{"formula": "MnIr2Te6", "sg": "C2/m, No. 12", "xc": "DFT-r2SCAN", "calculated band gap [eV]": 0.00}
{"formula": "FeV2S4", "sg": "C2/m, No. 12", "xc": "sX-LDA", "calculated band gap [eV]": 0.00}
{"formula": "MgAgInSe3", "sg": "Cm", "case": "(010) surface, 8.5 Å film", "xc": "DFT-HSE06", "calculated band gap [eV]": 2.40}
{"formula": "(100)-oriented Ni2RhRu surface", "sg": "I-4m2, No. 119", "case": "slab thickness = 3.6 Å", "xc": "DFT-r2SCAN", "calculated band gap [eV]": 0.00}
{"formula": "MoTaS2Te2", "sg": "Pm, No. 6", "xc": "rVV10", "calculated band gap [eV]": 0.00}
{"formula": "CdTl3Sb", "sg": "P2_1/m, No. 11", "xc": "DFT-HSE06", "calculated band gap [eV]": 0.00}
{"formula": "MgHfNiZn", "sg": "F-43m", "case": "(110) surface, 6.7 Å film", "xc": "DFT-HSE06", "calculated band gap [eV]": 0.00}
{"formula": "Hg2Mg2STe3", "sg": "Pm, No. 6", "xc": "r2SCAN0", "calculated band gap [eV]": 1.82}